DFT results

DFT (r2SCAN) gives Ag diffusion along the Σ11 (113)[1-10] symmetric tilt grain boundary in fcc Cu (remark: this method missed its lab check) an energy difference between substitutional Ag and the most stable state of Ag there of 0.00 eV and an energy of the Ag–vacancy complex on Cu sites above the most stable Ag configuration there of 0.68 eV.

DFT (PBEsol) gives Ag hopping along the coincidence-site interface of Cu(111) with Si-terminated cubic 3C-SiC(111) (matched at 13:9 surface cells, rotated by 13.9°, SiC strained by -1.4% and -1.4%) (remark: the same calculation in r2SCAN missed its lab check; an idealized interface) an energy difference between substitutional Ag and the most stable state of Ag there of 0.00 eV and an energy of the Ag–vacancy complex on Cu sites above the most stable Ag configuration there of 0.93 eV.